{"formula": "orthorhombic antimony triselenide", "sg": "Pnma", "case": "Li dopant on a Sb site, 4c site, 6-fold coordinated by selenium, average site–Se distance 2.95 Å", "xc": "DD-RSH-CAM", "shortest Li–Se bond length, q = 0 [angstrom]": 2.59, "lithium displacement from the lattice site in the 0 charge state [angstrom]": 0.44, "shortest Li–Se bond length, q = -2 [angstrom]": 2.60, "lithium displacement from the lattice site in the -2 charge state [angstrom]": 0.55}
{"formula": "magnesium zinc selenide (MgZnSe2)", "sg": "P-4m2", "case": "Li dopant on a Mg site, alloy with an ordered atomic arrangement", "xc": "HSE", "shortest Li–Se bond length, q = +1 [angstrom]": 2.35, "lithium displacement from the lattice site in the +1 charge state [angstrom]": 0.43}